Simulation summary

## cubic MoNi$_7$ (#225), -1.5% (001) biaxial strain
EAM (force field) results
energy relative to the unstrained cell: 2.614 meV/atom
mean in-plane stress, positive in tension: -2.580 GPa

## orthorhombic Sc$_3$Co$_4$Si$_4$ (#71)
PET-OMat-S (machine-learned potential) results
lowest optical phonon at the zone centre (negative if imaginary): 128.9 cm⁻¹